Compound  System  Method  Remark  Result
monoclinic (P21/c) HfO2 with Ba on 3.12% of the cation sites and Mo on 3.12% of the cation sites  stress-free, one quasi-random Hf30BaMoO64 cell  HSE  -  orientationally averaged static dielectric constant, clamped cell 19.3; minimum principal value of the static relative permittivity tensor at fixed strain 15.7; ε$_{2}$^S (static, ε$_{1}$^S ≤ ε$_{2}$^S ≤ ε$_{3}$^S, principal values) 19.8; largest principal static relative permittivity ε^S 22.4
polar Pca2₁ ZrO$_{2}$ with anion-site C at 3.12% and charge-compensating O vacancies at 3.12% of the O sites  Zr$_{32}$C$_{2}$O$_{60}$ supercell, zero stress  HSE  -  orientationally averaged static dielectric constant, clamped cell 26.4; static dielectric constant along the long a axis at fixed strain 22.0; strain-clamped static dielectric constant ε$_{bb}$ 27.4; polar-axis (c) static dielectric constant, strain-clamped 29.7
tetragonal HfO$_{2}$ in P42/nmc with Y at 6.25% and Ce at 3.12% of the cation sites and O vacancies at 1.56% of the O sites for charge neutrality  unstressed, disorder represented by a single Hf$_{29}$Y$_{2}$CeO$_{63}$ quasirandom cell  GGA-PBEsol  the same calculation in r2SCAN+rVV10 missed its lab check; the tetragonal cell is distorted, and is tetragonal only on average; linear only in small fields  orientationally averaged static dielectric constant, clamped cell 38.1; minimum principal value of the static relative permittivity tensor at fixed strain 23.1; ε$_{2}$^S (static, ε$_{1}$^S ≤ ε$_{2}$^S ≤ ε$_{3}$^S, principal values) 39.7; largest principal static relative permittivity ε^S 51.6
baddeleyite-type (P21/c) HfO$_{2}$ with Ca substituting 3.12% of the cations, dopant-compensating vacancies on 1.56% of the O sites and additional uncompensated vacancies on 3.12% of the O sites  unstressed, disorder represented by a single Hf$_{31}$CaO$_{61}$ quasirandom cell  HSE  not checked against measurements; only r2SCAN+rVV10 found the lowest electronic state  orientationally averaged static dielectric constant, clamped cell 17.7; average ion-clamped dielectric constant ε$_{∞}$ 4.73; minimum principal value of the static relative permittivity tensor at fixed strain 14.6; ε$_{2}$^S (static, ε$_{1}$^S ≤ ε$_{2}$^S ≤ ε$_{3}$^S, principal values) 18.3; largest principal static relative permittivity ε^S 20.2
CaTiO$_{3}$-based perovskite alloy with 1 In on the Ti sublattice and 1 F on the O sublattice per 8 formula units  most stable configuration found, fully relaxed, P1 symmetry, pseudocubic a ≤ b ≤ c, clamped single-domain values at 0 K  GGA-PBEsol  the same calculation in r2SCAN+rVV10 missed its lab check; functionals disagree on how polar it is; the cell is polar, so this may be a frozen ferroelectric's response; r2SCAN+rVV10 overestimates undoped CaTiO3's permittivity  mean static relative permittivity 110; static relative permittivity along the a axis 124; static permittivity ε$_{b}$ 135; total (ionic + electronic) dielectric constant in the c direction 70.0
(Zr_Mg)_1(Li_Mg)_2 in rock-salt MgO, 16-f.u. cell  lowest-energy config. found, zero-stress cell, s.g. Cm, pc axes a ≤ b ≤ c, monodomain, const. strain, 0 K  r2SCAN+rVV10 with PBEsol's Born charges and ε∞  this method missed its lab check; r2SCAN+rVV10 misses the rise in permittivity seen in real (Be,Mg)O films  mean static relative permittivity 11.7; static relative permittivity along the a axis 11.6; static permittivity ε$_{b}$ 11.9; total (ionic + electronic) dielectric constant in the c direction 11.6
monoclinic (P21/c) ZrO2 with Sr on 6.25% of the cation sites and Nb on 12.5% of the cation sites  stress-free, one quasi-random Zr26Nb4Sr2O64 cell  r²SCAN  -  orientationally averaged static dielectric constant, clamped cell 22.3; minimum principal value of the static relative permittivity tensor at fixed strain 17.6; ε$_{2}$^S (static, ε$_{1}$^S ≤ ε$_{2}$^S ≤ ε$_{3}$^S, principal values) 23.8; largest principal static relative permittivity ε^S 25.5